First-principles data

With PBEsol, we obtain for Si3GeSn2(100) surface (space group I-4m2) (slab thickness 4.1 Å, H-passivated) a surface energy relative to the bulk and H2 molecules of 0.261 J/m².

Calculations on ordered Hf0.75Zr0.25O2 (space group I-42m) with optB88-vdW (remark: doubtful: it includes the strain energy of another functional's geometry) yield an energy of mixing from HfO2 and ZrO2 in the P42/nmc structure of 1.059 meV/atom.

Calculations on Al3Au3Ni2(110) surface (space group P4mm) (film 6.9 angstroms in thickness) with PBEsol yield a density of states within about 0.2 eV of the Fermi level of 0.469 states/eV per atom.

Calculations on substitutional strontium on the yttrium site in AgYMg (space group P31m) (on 1 of 9 sublattice sites) with vdW-DF2 yield a density of states within about 0.4 eV of the Fermi level of 0.859 states/eV per atom.

Calculations on ordered W0.5Mo0.5Al5 (space group P312) with PBE yield a bulk modulus of 122 GPa.

With GFN1-xTB (tight binding), we obtain for MoTiW2Se8 (space group Pmm2) (remark: doubtful: it relaxed to a cell whose proportions differ from the given one's by over 8%) a volume of 19.0 Å³/atom.

With PBE, we obtain for a neutral missing sulfur atom in Al2CS (space group R3m) ((0001) biaxial strain ε = -2% (indexed on the ordered crystal's axes), 28 atoms per cell) a mean outward shift of the defect site's first shell of neighbours of -0.207 Å and a largest shift of a host atom of 0.259 Å.

Calculations on a two-dimensional structure of Janus SnSSe (2L) with PBEsol+D3 yield a cleavage energy of 0.37 J/m2.

Calculations on substitutional aluminum on the tin site (next to 8 Ag and 4 Zr) in Sn2Ag3Zr3 (space group P4mm) (with 25% aluminum) with LDA yield a lattice constant a of 4.399 Å, a lattice constant c of 7.838 Å, a mean distance from the doped site to its 12 nearest neighbours of 2.932 Å and a change in volume per atom of -1.806 %.

With PBE, we obtain for a slab model of the (11-20) surface of MgTe (around 9 angstroms thick, outermost tellurium swapped out for sulfur) an electron affinity of 3.29 eV.

Calculations on In3P2As (space group I-4m2) with LAK yield a hole mass (harmonic mean over directions) of 0.168 m_e.

Calculations on Ga substituting for Zr in cubic BaZrO3 (space group Pm-3m) (1 in 8) with PBEsol yield a lattice constant a of 4.171 Å, a mean distance from the doped site to its 6 nearest neighbours of 2.058 Å and a change in volume per atom of -1.379 %.

Calculations on neutral scandium on the indium site (site 2 of 3) in ordered Sc0.5In0.5N (space group Amm2) (24-atom cell, μ_i = μ_i(pure element)) with MACE-MPA-0+D3(BJ) (machine-learned potential) yield a formation energy of -4.65 eV.

With PBE+D3, we obtain for neutral interstitial oxygen in tsumoite (BiTe) (36-atom supercell) a theoretical gap between filled and empty levels of 0.098 eV.

Calculations on the (110) surface of Rh (space group Fm-3m) (4.0 Å film) with LDA yield a density of states within about 0.2 eV of the Fermi level of 2.124 states/eV per atom.

Calculations on a two-dimensional structure of Tl4O3 (space group P2_1/m) (2L) with LDA yield a hole mass (harmonic mean over directions) of 0.713 m_e.

Calculations on ZnAl11W2Nb2 (space group Cm) (dopants far apart) with PBEsol yield a density of states within about 0.4 eV of the Fermi level of 0.271 states/eV per atom and an interaction energy of the pair (negative for attraction) of 0.146 eV.

Calculations on VTa5C6(100) surface (space group C2/m) (film 19.8 angstroms in thickness) with r²SCAN yield a work function of 3.52 eV.

Calculations on a slab model of the (10-11) surface of NbLiO3 (approximately 9 Å thick) with LDA yield an ionization potential of 7.64 eV.

In the lab, BeO (P63mc) shows an electron affinity of 1.5 eV. Calculations on the (10-10) surface plane of bromellite (BeO) (film 14.0 angstroms in thickness) with HSE06@PBE yield an electron affinity of 1.08 eV.

With PBE, we obtain for a two-dimensional structure of Sn2TiS6 an ionization potential of 6.46 eV.

With PBE0@PBE, we obtain for SnZrHf2O8 (space group Fmm2) a theoretical widest gap near the Fermi level of 6.250 eV and a theoretical gap between filled and empty levels of 6.250 eV.

Calculations on Ba4AlFeNb2O12 (space group Amm2) with PET-OMat-S (machine-learned potential) (remark: doubtful) yield a bulk modulus of 135 GPa.

With LDA, we obtain for neutral interstitial hydrogen in ordered Hf0.75Ti0.25O2 (space group I-42m) (24-atom supercell) a theoretical widest gap near the Fermi level of 3.372 eV and a theoretical gap between filled and empty levels of 0.000 eV.

Calculations on Cs3KTl4O4 (space group P1) with PBEsol yield a mean electronic relative permittivity of 5.179 and a long-wavelength refractive index (mean over directions) of 2.276.

Calculations on NbTiCN (space group I-4m2) with PBE (remark: doubtful: it includes the strain energy of another functional's geometry) yield an energy of mixing from TiNbN2 and TiNbC2 in the P4/mmm structure of -34.45 meV/atom.

Calculations on a neutral H interstitial in ZrN (space group I4/mmm) (under -3% of biaxial strain in the (001) plane, 32-atom cell, Zr-rich) with SevenNet-0 (machine-learned potential) yield a formation energy of 0.56 eV.

Calculations on Sb2InP3 (space group P-6m2) with PBE yield a formation energy of 0.19 eV/atom.

With PBE, we obtain for ordered Cd0.5Zn0.5Sb2 (space group F222) a volume of 30.6 Å³/atom.

With optB86b-vdW, we obtain for In2CdSe4(101) surface (space group I-42m) (film 15.9 angstroms in thickness) an ionization potential of 5.88 eV.

Calculations on a two-dimensional structure of ordered Sn0.5Ge0.5S1.25Se0.75 with rSCAN (remark: doubtful) yield an electron affinity of 5.57 eV.

With SevenNet-l3i5 (machine-learned potential), we obtain for neutral interstitial hydrogen in AgO (space group P4_2/mmc) (32-atom simulation cell, O-rich chemical potentials) a formation energy of 1.84 eV.